Computed values

Q: What does r²SCAN give for TaLa2NaS6 (R3, #146)?
A: The total (electronic + ionic) dielectric constant is 21.2.

Task: estimate the SevenNet-l3i5 (machine-learned potential) result for Al3In2N4Sb (R3m, #160) (remark: doubtful: it relaxed to a cell whose proportions differ from the given one's by over 8%).
Answer: formation energy -0.32 eV/atom

Q: What does GGA-PBEsol give for Sr6PbO8 (Fm-3m)?
A: The average volume per atom is 17.4 Å³/atom.

Task: estimate the HSE result for L21 AlIr2Mn.
Answer: theoretical band-gap energy 0.00 eV

Task: estimate the LDA+U result for Zn2Al2Se3Te2 (P-3m1).
Answer: lowest ω_opt(Γ) (< 0 if imaginary) -89.99 cm⁻¹

Q: What does GGA-PBEsol give for Ga2CaSe2Te2 (C2, #5)?
A: The theoretical density is 4.884 g cm⁻³, the mean nearest-neighbour distance is 2.539 Å, the cell length a is 9.335 Å, the cell length b is 8.784 Å, the lattice parameter c is 6.609 Å and the lattice parameter β (conventional cell) is 132.0 °.

Q: What does MS0 give for Ga5P3Sb2 (R3m, #160)?
A: The average volume per atom is 23.5 Å³/atom.

Task: estimate the HISS result for TiZrHf2Se8 (C2/m, #12).
Answer: theoretical band-gap energy 1.08 eV